DFT results

Ti2ZrHfN4 (P2/m, monoclinic) was studied in r²SCAN, where its ε_2 at 0.5 eV excluding the intraband (Drude) term equals 74, its ε_2 at 0.75 eV excluding the intraband (Drude) term equals 18, its ε_2 at 1 eV excluding the intraband (Drude) term equals 8.0, its ε_2 at 1.25 eV excluding the intraband (Drude) term equals 5.0, its ε_2 at 1.5 eV excluding the intraband (Drude) term equals 4.0 and its ε_2 at 2 eV excluding the intraband (Drude) term equals 2.5.
Within r²SCAN, Sr2Ir4Ga3Ge (P-4m2) is found to have an ε_2 at 0.5 eV excluding the intraband (Drude) term of 48, an ε_2 at 0.75 eV excluding the intraband (Drude) term of 31, an ε_2 at 1 eV excluding the intraband (Drude) term of 22, an ε_2 at 1.25 eV excluding the intraband (Drude) term of 25, an ε_2 at 1.5 eV excluding the intraband (Drude) term of 29 and an ε_2 at 2 eV excluding the intraband (Drude) term of 23.